DFT results

With vdW-DF-cx, we obtain for Ga<sub>2</sub>Te<sub>3</sub> (#9) a ρ<sub>calc</sub> of 5.61 g/cc and a signed distance to the hull of all other phases (positive above) of 1 meV/atom. In the lab, Ga2Te3 (sphalerite, F-43m) shows a density of 5.75 g/cm³. With r2SCAN+rVV10, we obtain for Pb<sub>2</sub>Bi<sub>2</sub>Se<sub>5</sub> (#164) a ρ<sub>calc</sub> of 7.82 g/cc, a signed distance to the hull of all other phases (positive above) of 3 meV/atom and an E<sub>coh</sub> per atom of 3.29 eV atom⁻¹. With r2SCAN+rVV10, we obtain for Ag<sub>2</sub>MgGeO<sub>4</sub> (#82) a ρ<sub>calc</sub> of 5.77 g/cc, a signed distance to the hull of all other phases (positive above) of 57 meV/atom and an E<sub>coh</sub> per atom of 4.46 eV atom⁻¹. Calculations on ScCu<sub>2</sub> (#139) with r²SCAN yield a ρ<sub>calc</sub> of 6.42 g/cc, an E<sub>coh</sub> per atom of 4.18 eV atom⁻¹ and a DOS at E<sub>F</sub> of 0.364 per eV per atom.